## ReW<sub>2</sub>S<sub>3</sub>Se<sub>3</sub> (space group Cm, monoclinic)
r2SCAN+D3(BJ)-ATM results
calculated band gap: 0.00 eV